DFT results

Compound & Space group & Case & Method & Remark & Result \\
\hline
W2Mo13 & P-1 & - & EAM (force field) & - & incompressibility 280 GPa \\
orthorhombic TiScGe$_{4}$ (010) surface & No. 38 & 7.5 Å film & DFT-r2SCAN & - & mean nearest-neighbour distance 2.600 Å; slab thickness between the outermost nuclei 6.066 Å; shortest interatomic distance 2.467 Å \\
tetragonal Pt$_{2}$TiScCa & No. 119 & $\mathrm{Ta_{Sc}}$, 1 in 5 & DFT-PBEsol & - & D(E) averaged from about 0.4 eV below to about 0.4 eV above E$_{F}$ 0.724 states/eV per atom \\
thortveitite (scandium pyrosilicate) & - & $\mathrm{Er_{Sc}}$, 1 in 8 & DFT-r2SCAN & doubtful: it includes the strain energy of another functional's geometry & substitution energy -0.83 eV \\
monoclinic IrAsTe (001) surface & No. 14 & 12.4 Å film & DFT-r2SCAN & - & mean nearest-neighbour distance 2.479 Å; slab thickness between the outermost nuclei 10.54 Å; shortest interatomic distance 2.361 Å \\
monoclinic ordered WS$_{0.25}$Te$_{1.75}$ & No. 8 & neutral $\mathrm{S_{i}}$, 24-atom cell, from the pure elements & DFT-HSE06 & doubtful: it includes the strain energy of another functional's geometry & energy of formation 1.72 eV \\
cubic MnCs$_{2}$Cl$_{6}$ & No. 225 & - & PBEsol+DMFT & - & largest paramagnetic-state d-shell local moment at long times 3.235 μ_B; maximum short-time (τ = 0) d-shell moment 3.446 μ_B \\
tetragonal In$_{2}$ZnPt$_{9}$ & No. 123 & neutral $\mathrm{In_{Pt}}$ (site 3 of 4), 24-atom cell & rVV10 & - & D(E) averaged from about 0.4 eV below to about 0.4 eV above E$_{F}$ 0.592 states/eV per atom \\
ZrVMn4 & F-43m & - & PBEsol+DMFT & - & largest paramagnetic-state d-shell local moment at long times 1.124 μ_B; maximum short-time (τ = 0) d-shell moment 2.361 μ_B \\
orthorhombic Cr$_{4}$Lu$_{3}$LaC$_{2}$Si$_{4}$ & No. 38 & - & PET-OMat-S (machine-learned potential) & - & ΔH$_{f}$ -0.50 eV/atom \\
monoclinic RaS$_{2}$ & No. 15 & - & DFT-r2SCAN & doubtful: it includes the strain energy of another functional's geometry & ΔH$_{f}$ -1.58 eV/atom \\
rhombohedral Ca$_{3}$Sr$_{2}$Ba$_{2}$ & No. 166 & $\mathrm{Hf_{Ca}}$ (next to 3 Ba, 1 Ca and 4 Sr), 1 in 12 & PET-OMat-S (machine-learned potential) & - & substitution energy 2.40 eV \\
monoclinic Zn$_{2}$SiF$_{8}$ (010) surface & No. 12 & 9.7 Å film & HISS & - & calculated band gap 7.28 eV \\
Ti2RhSi2 & C2/m & (001) surface, 7.9 Å film & DFT-r2SCAN & - & D(E) averaged from about 0.2 eV below to about 0.2 eV above E$_{F}$ 0.916 states/eV per atom \\
HfGe & Fm-3m & (001) surface, 16.1 Å film & DFT-r2SCAN & - & work function Φ 4.42 eV \\
rhombohedral GaSc$_{3}$O$_{6}$ & No. 148 & $\mathrm{Zn_{Ga}}$ (site 1 of 2), 1 in 4 & DFT (LDA) & - & net μ$_{spin}$ per cell 1 μ_B; largest on-site spin moment 0.115 μ_B \\
Y3Sc5N8 & C2/m & As substituting for N (site 1 of 4), 1 in 16 & DFT-r2SCAN & - & substitution energy 3.89 eV \\
tetragonal SnTa$_{8}$ (110) surface & No. 139 & 13.9 Å film & DFT-r2SCAN & - & mean nearest-neighbour distance 2.821 Å; slab thickness between the outermost nuclei 11.50 Å; shortest interatomic distance 2.751 Å \\
orthorhombic Sn$_{2}$Ni$_{8}$Sb & No. 71 & - & DFT-PBEsol & - & Debye temperature from elastic wave velocities 356.3 K \\
triclinic ZnSr$_{2}$GeN & No. 2 & - & HSE12s & - & D(E) averaged from about 0.4 eV below to about 0.4 eV above E$_{F}$ 0.438 states/eV per atom \\
NiPSe3 & R-3 & sheet, 1 layer & r2SCAN+D3(BJ) & not the ground state & electron affinity (EA) 4.69 eV \\
tetragonal InCd$_{2}$CuS$_{4}$ (100) surface & No. 121 & 14.1 Å film & DFT-PBEsol & - & γ$_{surf}$ 0.94 J m-2 \\
CaBi2O4 & Fdd2 & (010) surface, 11.9 Å film & HISS+SOC & doubtful: it includes the strain energy of another functional's geometry & γ$_{surf}$ 0.17 J m-2 \\
TiTaZnC & R3m & (11-20) surface, 9.2 Å film & GAM & - & D(E) averaged from about 0.2 eV below to about 0.2 eV above E$_{F}$ 0.617 states/eV per atom \\
Ta2VC2 & R-3m & - & DFT-r2SCAN & - & ΔH$_{f}$ -0.67 eV/atom \\
monoclinic Ti$_{4}$ZrHfN$_{6}$ & No. 8 & - & MS2 & - & D(E) averaged from about 0.4 eV below to about 0.4 eV above E$_{F}$ 0.392 states/eV per atom \\
orthorhombic Al$_{3}$NiRh$_{2}$TiHf$_{2}$ & No. 38 & neutral $\mathrm{V_{Al}}$ (4-fold site), 27-atom cell, from the pure elements & DFT-r2SCAN & - & energy of formation 3.02 eV \\
hexagonal Sn$_{2}$GaY$_{6}$ (10$\bar{1}$0) surface & No. 189 & 14.2 Å film & DFT-r2SCAN & - & γ$_{surf}$ 1.04 J m-2 \\
orthorhombic ordered InP$_{0.5}$Sb$_{0.5}$ & No. 46 & neutral $\mathrm{V_{Sb}}$ (site 2 of 2), 32-atom cell, from the pure elements & DFT-PBEsol & - & energy of formation 1.56 eV \\
cubic GaAuZr (110) surface & No. 216 & 13.2 Å film & DFT-PBEsol & - & work function Φ 3.96 eV \\
Sc3HfSn2C2 & P3m1 & - & PET-MAD-S 1.6 (machine-learned potential) & - & C44 66.20 GPa; polycrystalline Poisson's ratio ν (Hill average) 0.207; longitudinal wave speed c$_{L}$ in a polycrystal 5.263 km s⁻¹; polycrystalline transverse sound velocity 3.198 km s⁻¹; Debye temperature from elastic wave velocities 402.3 K \\
tetragonal NiCoFe (110) surface & No. 123 & 6.9 Å film & DFT-r2SCAN & - & mean nearest-neighbour distance 2.434 Å; slab thickness between the outermost nuclei 5.238 Å; shortest interatomic distance 2.410 Å \\